Simulation summary

r²SCAN gives wolframite-type MgWO4 (P2/c) an E_f of -2.65 eV per atom. As measured, it has a formation enthalpy of -1518 kJ/mol.
r2SCAN+SOC gives In3Al2P2Bi3 (R3m) an E_f of -0.08 eV per atom.
MACE-MPA-0 (machine-learned potential) predicts that the Y-Cu-Zn compound Y2CuZn (P4/mmm) has an E_f of -0.30 eV per atom.
GGA-PBEsol predicts that CdSnGe2As4 (I-4) has an E_f of 0.08 eV per atom.
HSE gives In2Al2NSb3 (Amm2) an E_f of -0.10 eV per atom.
RPA@r2SCAN predicts that ZrTi2Pd (P4/mmm) has an E_f of -0.29 eV per atom.
LDA gives Cs2GeF2Cl4 (I4/mmm) (remark: doubtful: it includes the strain energy of another functional's geometry) an E_f of -2.05 eV per atom.
SevenNet-0 (machine-learned potential) gives the cobalt tin germanide Co4SnGe7 (P-43m) an E_f of -0.14 eV per atom.
LDA gives the titanium niobium ruthenium nitride TiNb2RuN4 (P-3m1) (remark: doubtful: it includes the strain energy of another functional's geometry) an E_f of -1.38 eV per atom.
HSE gives Rb2KZrOF5 (I4mm) an E_f of -3.24 eV per atom.
r²SCAN predicts that Sc2CuAl (Amm2) has an E_f of -0.34 eV per atom.
WC gives the strontium nickel tin germanide SrNiSn2Ge (I4mm) an E_f of -0.51 eV per atom.
GGA-PBEsol gives Mg6SSe2Te3 (Pm) an E_f of -1.03 eV per atom.
SevenNet-l3i5 (machine-learned potential) gives Cu3PSe4 (copper selenophosphate) (P-43m) an E_f of -0.13 eV per atom.
GGA-PBEsol gives the calcium yttrium nickel arsenide CaYNi2As2 (P-3m1) an E_f of -0.98 eV per atom.
GGA-PBEsol predicts that the cadmium mercury oxide CdHgO2 (R-3m) has an E_f of -0.74 eV per atom.
r2SCAN+D3(BJ) gives AlSeI (C2/m) an E_f of -1.01 eV per atom.
LDA gives ZrSn2C3 (Imm2) an E_f of 0.59 eV per atom.
r2SCAN+rVV10 gives RuB (Immm) (remark: doubtful: it includes the strain energy of another functional's geometry) an E_f of -0.35 eV per atom.
PET-OMat-S (machine-learned potential) gives the cobalt tungsten silicide Co2WSi3 (P-4m2) an E_f of -0.32 eV per atom.
r²SCAN gives the Mn-Mo compound Mn3Mo (Immm) (remark: doubtful) an E_f of 0.15 eV per atom.
WC gives GaTaO4 (F-43m) an E_f of -2.33 eV per atom.
r²SCAN gives GaSn3C3N (Pm) an E_f of 0.45 eV per atom.
r²SCAN gives the Nb-Au-Al compound NbAuAl2 (P4/mmm) an E_f of -0.32 eV per atom.
r²SCAN predicts that Li2YSbTe4 (P2/m) has an E_f of -1.02 eV per atom.
r²SCAN predicts that the lutetium nitride Lu2N (I41/amd) has an E_f of -1.26 eV per atom.
HSE predicts that Zr3GeSn2 (P3m1) has an E_f of -0.14 eV per atom.
r2SCAN+rVV10 gives PtTeClF (P-1) an E_f of -1.02 eV per atom.
rVV10 gives the strontium calcium phosphide Sr7CaP4 (R3m) an E_f of -0.87 eV per atom.
PET-OMAD-S (machine-learned potential) predicts that Al2STe2 (Imm2) has an E_f of -0.57 eV per atom.
HSE gives Cd2ZnSeTe2 (I-4m2) an E_f of -0.65 eV per atom.
GGA-PBEsol gives the vanadium niobium boride V4NbB4 (I4/m) an E_f of -0.36 eV per atom.